Calculated properties

According to DFT (PBE), monoclinic In2AgNi (C2/m) has a density of states within about 0.4 eV of the Fermi level of 0.398 states/eV per atom.
At the DFT (r2SCAN) level, orthorhombic MoW3GeSi7 (Pmm2) (+1.5% [001]/[010] shear strain) shows a density of states within about 0.4 eV of the Fermi level of 0.109 states/eV per atom, an energy relative to the unstrained cell of 2.007 meV/atom and a shear stress of 3.153 GPa.
According to DFT (LDA), trigonal MnCr2Sb3 (P-3m1) ((0001) in-plane biaxial strain of +1%) has a density of states within about 0.4 eV of the Fermi level of 0.742 states/eV per atom, a spin polarisation near the Fermi level of 4.64 % and a largest spin moment on one atom of 2.709 μB.
According to LAK, trigonal Nb5Ta3P8 (P3m1) has a density of states within about 0.4 eV of the Fermi level of 0.209 states/eV per atom.
At the DFT (PBEsol) level, trigonal Cu2CdO3 (P3m1) (+1.6% biaxial strain in (0001), no Poisson relaxation) shows a density of states within about 0.4 eV of the Fermi level of 0.792 states/eV per atom, a spin polarisation near the Fermi level of -12.48 %, a largest spin moment on one atom of 0.268 μB, an energy relative to the unstrained cell of 4.833 meV/atom and a mean in-plane stress, positive in tension of 4.043 GPa.
At the DFT (PBEsol) level, hexagonal Co6AlP4 (P-6m2) shows a density of states within about 0.4 eV of the Fermi level of 0.591 states/eV per atom.
At the PBE+D3(BJ) level, trigonal Ge4S5Se3 (P3m1) (+2.4% [1-100]/[0001] shear strain) shows a density of states within about 0.4 eV of the Fermi level of 0.185 states/eV per atom, an energy relative to the unstrained cell of 0.391 meV/atom and a shear stress of 0.253 GPa.
According to PW91, trigonal CrMo2Ti3N6 (P3m1) (with the lattice vectors of Hf3Mo2CrN6) has a density of states within about 0.4 eV of the Fermi level of 0.499 states/eV per atom, a spin polarisation near the Fermi level of 3.84 % and a largest spin moment on one atom of 2.231 μB.